{"compound": "MoCrGaC", "space_group": "P-3m1", "method": "DFT-PBEsol", "volume [Å³ per atom]": 12}
{"compound": "ordered Ta0.25Nb0.75As", "space_group": "P2_1/m", "system": "at 3 GPa", "method": "SCAN", "density of states within about 0.4 eV of the Fermi level [states/eV per atom]": 0.418}